Formula	Theory	Remark	Energy change on adsorbing an isolated atom on the surface (negative if bound) [eV]
a single Co adatom on Cu(100) with Zn in a quarter of its top layer	RPBE	the same calculation in r2SCAN+rVV10 missed its lab check on metal adatoms; the added element's arrangement is assumed	-2.613